DFT results

polar orthorhombic (Pca21) Hf0.5Zr0.5O2 with Fe on 12.5% of the cation sites and compensating vacancies on 3.12% of the O sites, stress-free, one quasi-random Hf14Zr14Fe4O62 cell, uniform polarization reversal with oxygen crossing the cation planes, through Pbcm by GGA-PBEsol (remark: the same calculation in r2SCAN+rVV10 missed its lab check; includes an atom's hop to another site; an electronic state is unsure; real films switch at far lower fields) => E_c,int from the path's maximum slope, forward direction 15.0 MV/cm, homogeneous-switching coercive field from the path's steepest slope, backward 13.0 MV/cm
wurtzite AlN with Sc on 12.5% of the cation sites, stress-free, one quasi-random Al42Sc6N48 cell, uniform polarization reversal through the layered hexagonal structure by DFT-LDA (remark: the same calculation in r2SCAN+rVV10 missed its lab check; real films switch at far lower fields) => E_c,int from the path's maximum slope, forward direction 19.6 MV/cm, homogeneous-switching coercive field from the path's steepest slope, backward 19.6 MV/cm
Sn-doped polar orthorhombic Hf0.5Zr0.5O2 (Pca2₁) with Sn on 18.8% of cation sites, zero external stress, single Hf13Zr13Sn6O64 SQS cell, concerted ferroelectric switching by O migration across the cation layers via Pbcm by r²SCAN (remark: the same calculation in r2SCAN+rVV10 missed its lab check; real films switch at far lower fields) => E_c,int from the path's maximum slope, forward direction 15.5 MV/cm, homogeneous-switching coercive field from the path's steepest slope, backward 15.3 MV/cm
Te-doped polar orthorhombic HfO2 (Pca2₁) with Te on 6.25% of cation sites, stress-free, one SQS (Hf30Te2O64), homogeneous switching, polar layers become spacers and spacers become polar by GGA-PBEsol (remark: the same calculation in r2SCAN+rVV10 missed its lab check; real films switch at far lower fields) => E_c,int from the path's maximum slope, forward direction 15.3 MV/cm, homogeneous-switching coercive field from the path's steepest slope, backward 15.3 MV/cm
polar Pca2₁ orthorhombic HfO2, (111)-oriented film under -3% epitaxial (biaxial) strain, coherent polarization switching through the tetragonal phase by r²SCAN (remark: the same calculation in r2SCAN+rVV10 missed its lab check; the tetragonal structure is distorted; real films switch at far lower fields) => E_c,int from the path's maximum slope, forward direction 14.7 MV/cm, homogeneous-switching coercive field from the path's steepest slope, backward 14.7 MV/cm
polar orthorhombic Pca2_1 phase of HfO2 with 12.5% of its cations replaced by Al clustered on neighbouring sites and 3.12% of its O sites vacant for charge compensation, polar–spacer layer exchange pathway, uniform ferroelectric switching in a Hf28Al4O62 supercell at zero stress by GGA-PBEsol (remark: the same calculation in r2SCAN+rVV10 missed its lab check; real films switch at far lower fields) => E_c,int from the path's maximum slope, forward direction 13.3 MV/cm, homogeneous-switching coercive field from the path's steepest slope, backward 13.7 MV/cm
wz-AlN with a cation-site Sc concentration of 50%, film orientation (0001), biaxial strain +1%, one Al24Sc24N48 SQS, switching path: uniform, via layered hexagonal by r²SCAN (remark: the same calculation in r2SCAN+rVV10 missed its lab check; real films switch at far lower fields) => E_c,int from the path's maximum slope, forward direction 8.6 MV/cm, homogeneous-switching coercive field from the path's steepest slope, backward 8.2 MV/cm
Ce-doped polar orthorhombic Hf0.5Zr0.5O2 (Pca2₁) with Ce on 6.25% of cation sites, (111) layer under equibiaxial strain of -3%, one Hf15Zr15Ce2O64 special quasi-random cell, domain-wall-free switching with interchange of spacer and polar sublayers by r2SCAN+rVV10 (remark: this method missed its lab check; real films switch at far lower fields) => E_c,int from the path's maximum slope, forward direction 6.8 MV/cm, homogeneous-switching coercive field from the path's steepest slope, backward 7.8 MV/cm
B4-type AlN with 25% of its cation sites occupied by In, columnar dopant ordering along the c axis, unstressed, Al36In12N48 simulation cell, collective (uniform) polarization switching through a layered hexagonal intermediate structure by r2SCAN+rVV10 (remark: this method missed its lab check; real films switch at far lower fields) => E_c,int from the path's maximum slope, forward direction 39.9 MV/cm, homogeneous-switching coercive field from the path's steepest slope, backward 39.9 MV/cm
Ta-substituted orthorhombic Pca2_1 HfO2 (Ta on 12.5% of cation sites) compensated by vacancies on 3.12% of cation sites, zero stress, single Hf27Ta4O64 SQS, homogeneous polarization switching via the tetragonal phase by r2SCAN+rVV10 (remark: this method missed its lab check; the tetragonal structure is distorted; real films switch at far lower fields) => E_c,int from the path's maximum slope, forward direction 14.9 MV/cm, homogeneous-switching coercive field from the path's steepest slope, backward 12.6 MV/cm
wz-Al0.75Sc0.25N with a cation-site In concentration of 12.5%, unstressed, one Al30Sc12In6N48 SQS, uniform polarity inversion across the flat-layer hexagonal state by GGA-PBEsol (remark: the same calculation in r2SCAN+rVV10 missed its lab check; real films switch at far lower fields) => E_c,int from the path's maximum slope, forward direction 15.9 MV/cm, homogeneous-switching coercive field from the path's steepest slope, backward 15.9 MV/cm
O-deficient orthorhombic Pca2_1 Hf0.25Zr0.75O2 with uncompensated vacancies on 1.56% of the O sites, zero external stress, single Zr24Hf8O63 SQS cell, concerted ferroelectric switching by O migration across the cation layers via Pbcm by GGA-PBEsol (remark: the same calculation in r2SCAN+rVV10 missed its lab check; real films switch at far lower fields) => E_c,int from the path's maximum slope, forward direction 14.7 MV/cm, homogeneous-switching coercive field from the path's steepest slope, backward 14.5 MV/cm
wz-Al0.67Sc0.33N with a cation-site La concentration of 16.7%, film orientation (0001), biaxial strain -2%, one Al24Sc16La8N48 SQS, switching path: uniform, via layered hexagonal by DFT-LDA (remark: the same calculation in r2SCAN+rVV10 missed its lab check; real films switch at far lower fields) => E_c,int from the path's maximum slope, forward direction 33.0 MV/cm, homogeneous-switching coercive field from the path's steepest slope, backward 33.9 MV/cm
Gd-doped polar orthorhombic Hf0.5Zr0.5O2 (Pca2₁) with Gd on 6.25% of cation sites and charge-compensating vacancies on 1.56% of O sites, (111) epitaxial film, biaxial strain of -2%, alloy modelled by one Hf15Zr15Gd2O63 SQS, spatially uniform switching by oxygen transit through the metal planes, via Pbcm by r²SCAN (remark: the same calculation in r2SCAN+rVV10 missed its lab check; real films switch at far lower fields) => E_c,int from the path's maximum slope, forward direction 16.3 MV/cm, homogeneous-switching coercive field from the path's steepest slope, backward 15.5 MV/cm
Si-doped wurtzite GaN with Si on 6.25% of cation sites and charge-compensating vacancies on 2.08% of cation sites, unstressed, one Ga44Si3N48 SQS, uniform polarity inversion across the flat-layer hexagonal state by GGA-PBEsol (remark: the same calculation in r2SCAN+rVV10 missed its lab check; real films switch at far lower fields) => E_c,int from the path's maximum slope, forward direction 38.7 MV/cm, homogeneous-switching coercive field from the path's steepest slope, backward 38.7 MV/cm
polar orthorhombic (Pca21) HfO2 with Mg on 3.12% of the cation sites and compensating vacancies on 1.56% of the O sites, (111) film at -3% biaxial strain, one quasi-random Hf31MgO63 cell, uniform polarization reversal with oxygen crossing the cation planes, through Pbcm by DFT-LDA (remark: the same calculation in r2SCAN+rVV10 missed its lab check; real films switch at far lower fields) => E_c,int from the path's maximum slope, forward direction 16.6 MV/cm, homogeneous-switching coercive field from the path's steepest slope, backward 17.0 MV/cm
polar orthorhombic (Pca2_1) HfO2, Sc on 6.25% of cation sites, compensating O vacancies on 1.56% of O sites, uncompensated O vacancies on 1.56% of O sites, zero external stress, single Hf30Sc2O62 SQS cell, concerted ferroelectric switching by O migration across the cation layers via Pbcm by DFT-LDA (remark: the same calculation in r2SCAN+rVV10 missed its lab check; real films switch at far lower fields) => E_c,int from the path's maximum slope, forward direction 18.2 MV/cm, homogeneous-switching coercive field from the path's steepest slope, backward 17.6 MV/cm
Dy-doped polar orthorhombic HfO2 (Pca2₁) with Dy on 12.5% of cation sites and charge-compensating vacancies on 3.12% of O sites, stress-free, one SQS (Hf28Dy4O62), homogeneous switching, polar layers become spacers and spacers become polar by r2SCAN+rVV10 (remark: this method missed its lab check; real films switch at far lower fields) => E_c,int from the path's maximum slope, forward direction 9.5 MV/cm, homogeneous-switching coercive field from the path's steepest slope, backward 3.5 MV/cm
wurtzite Al0.83Sc0.17N with Lu on 2.08% of the cation sites, stress-free, one quasi-random Al39Sc8LuN48 cell, uniform polarization reversal through the layered hexagonal structure by r2SCAN+rVV10 (remark: this method missed its lab check; real films switch at far lower fields) => E_c,int from the path's maximum slope, forward direction 20.7 MV/cm, homogeneous-switching coercive field from the path's steepest slope, backward 20.9 MV/cm
polar Pca2₁ phase of HfO2 with 6.25 cat.% Al and compensating vacancies on 1.56% of O sites, the Al filling adjacent cation planes perpendicular to b in turn, mechanically free Hf30Al2O63 cell, single-domain switching by way of Pbcm, oxygen traversing the cation layers by DFT-LDA (remark: the same calculation in r2SCAN+rVV10 missed its lab check; real films switch at far lower fields) => E_c,int from the path's maximum slope, forward direction 18.9 MV/cm, homogeneous-switching coercive field from the path's steepest slope, backward 19.0 MV/cm
wz-Zn0.67Mg0.33O with a cation-site Sr concentration of 8.33%, unstressed, one Zn28Mg16Sr4O48 SQS, uniform polarity inversion across the flat-layer hexagonal state by r2SCAN+rVV10 (remark: this method missed its lab check; real films switch at far lower fields) => E_c,int from the path's maximum slope, forward direction 11.8 MV/cm, homogeneous-switching coercive field from the path's steepest slope, backward 13.0 MV/cm
polar orthorhombic (Pca21) ZrO2 with Ge on 6.25% of the cation sites, (001) film at 0% biaxial strain, one quasi-random Zr30Ge2O64 cell, uniform polarization reversal with the polar and spacer layers swapping roles by DFT-LDA (remark: the same calculation in r2SCAN+rVV10 missed its lab check; real films switch at far lower fields) => E_c,int from the path's maximum slope, forward direction 5.6 MV/cm, homogeneous-switching coercive field from the path's steepest slope, backward 5.8 MV/cm
polar orthorhombic (Pca21) HfO2 with La on 6.25% of the cation sites, Ce on 3.12% of the cation sites and compensating vacancies on 1.56% of the O sites, stress-free, one quasi-random Hf29La2CeO63 cell, uniform polarization reversal through the tetragonal structure by r²SCAN (remark: the same calculation in r2SCAN+rVV10 missed its lab check; the tetragonal structure is distorted; real films switch at far lower fields) => E_c,int from the path's maximum slope, forward direction 22.6 MV/cm, homogeneous-switching coercive field from the path's steepest slope, backward 10.2 MV/cm
ZrO2:(Lu,Ta) in the polar Pca2₁ phase, on 12.5% and 12.5% of cation sites respectively, zero stress, single Zr24Lu4Ta4O64 SQS, homogeneous polarization switching via the tetragonal phase by DFT-LDA (remark: the same calculation in r2SCAN+rVV10 missed its lab check; real films switch at far lower fields) => E_c,int from the path's maximum slope, forward direction 10.9 MV/cm, homogeneous-switching coercive field from the path's steepest slope, backward 11.1 MV/cm